First-principles data

According to r2SCAN meta-GGA, PdAg (P-6m2) has an elastic constant C13 of 97.70 GPa, an elastic constant C33 of 237.6 GPa, an elastic constant C44 of 34.19 GPa, a Poisson's ratio (Hill average) of 0.354, a longitudinal speed of sound in a polycrystal of 4.287 km/s and a transverse speed of sound in a polycrystal of 2.035 km/s. At the DFT (PBEsol) level, AuGaS2 (R-3m) shows an elastic constant C13 of 55.09 GPa, an elastic constant C33 of 328.4 GPa, an elastic constant C44 of 8.51 GPa and a Poisson's ratio (Hill average) of 0.370. At the r2SCAN meta-GGA level, MgAs2 (I4_122) shows an elastic constant C13 of 29.60 GPa, an elastic constant C33 of 90.25 GPa, an elastic constant C44 of 27.16 GPa and a Poisson's ratio (Hill average) of 0.294.